{"compound": "YScTeS", "space_group": "R3m", "method": "DFT-r2SCAN", "heat of formation [eV/atom]": -1.8}
{"compound": "LuBiO4", "space_group": "P21/c", "method": "DFT-r2SCAN", "heat of formation [eV/atom]": -2.2}